DFT results

| crystal | space group | theory | ε_elec from r2SCAN |
|---|---|---|---|
| trigonal Cd5Se4S | P3m1 | r²SCAN | 6.19 |
| monoclinic scandium aluminum oxide (Sc4Al2O9) | P21/c | r²SCAN | 3.85 |